First-principles data

Crystal  Space group  Case  Method  Remark  Result
amorphous Al2O3 with 7.2 OH groups/nm²  -  F atom (bonded to Mo; accepting an H bond from O; F-Mo 1.89 Å; one of 4 alike) of intact adsorbed MoF6, 0.90 nm⁻² coverage  PBEsol ΔSCF on r2SCAN+rVV10 geometries  not checked against measurements; one small patch, and a learned potential made the glass; the surface is metastable, as it has a lower form; includes a rearrangement of the slab; at best metastable, as a reacted form is lower; a bond of the surface opens  ΔEB(F 1s) relative to Mo-bonded F in MoF6 gas -3.06 eV
N dangling bond (backed by two Si) with added H near the interface of SiO2 on Si3N4  -  z = 6.6 Å into amorphous Si3N4, with z = 0 at interface 2  TASK  one site in one model; one charge is only metastable; a lower structure may be missing; the same calculation in HSE06 missed its lab check  thermodynamic transition level ε(+2/+1) relative to the valence band maximum of amorphous Si3N4 -1.06 eV
Y-substituted wurtzite AlN (33.3% cation-site substitution)  -  zero stress, single Al32Y16N48 SQS, homogeneous polarization switching via the nonpolar h-BN-like phase  r2SCAN+rVV10  -  half of the polarisation reversal 2P_s along the c-axis 105.6 μC/cm2; mean anion displacement between the two polarization states, relative to the cations 1.104 Å; effective charge per anion over the polarisation reversal path -2.99 e
Hf1 Pd1 Si1  Pnma  crystal structure from r2SCAN, cell edges b, a, c in order of increasing length  DFT-PBEsol  its Fermi surface is small, so slight doping could change this greatly  G/A (ballistic) across (001) 0.0402 ×10¹⁵ S/m²; G/A (ballistic) across (100) 0.0458 ×10¹⁵ S/m²; G/A (ballistic) across (010) 0.0562 ×10¹⁵ S/m²; G/A (ballistic) across (110) 0.0556 ×10¹⁵ S/m²; G/A (ballistic) across (101) 0.0430 ×10¹⁵ S/m²; G/A (ballistic) across (011) 0.0542 ×10¹⁵ S/m²
decomposition of chemisorbed or physisorbed CH3NC to surface-bound CH2NC and H on Al/Ir-terminated IrAl(110)  -  -  rev-vdW-DF2  this method missed its lab check  intrinsic activation energy of the surface step, from the adsorbed reactant 1.18 eV
N(CH3)2 adlayer on the Al-terminated Al3Ti (110) facet  -  in-plane cell area 1.4 nm²  rev-vdW-DF2  not checked against measurements; lies above a mixture of thinner and denser layers in rev-vdW-DF2  ΔEf per adsorbate at θ = 5.0 nm⁻² (ref. CH4(g), NH3(g), H2(g)) 1.23 eV
O vacancy near the interface of a-HfO2 on ML MoS2  -  interface 1, 6.1 Å into a-HfO2, site CN = 3 (Hf), εF at VBM of ML-MoS2, μ set by the O2 molecule  HSE06+D3(BJ)  one site in one model; includes a wider rearrangement of the stack; not converged with the cell's size; a lower structure may be missing; not checked against measurements  E_f (q = +2) 0.19 eV
the gas-phase protolysis SiH2Cl2 + (CH3)2NNH2 → SiHCl2NHN(CH3)2 + H2  -  -  PBE0-D3(BJ)//ωB97X-D3(BJ)  -  ΔH_rxn at 298 K -64.5 kJ/mol